Simulation summary

Crystal, Symmetry, Theory, Remark, Energy of mixing from AcAg2BS4 and AcAg2BSe4 in the I222 structure [meV/atom]
Ag2AcBSe2S2, #5, HSE06 hybrid DFT, doubtful, 4.079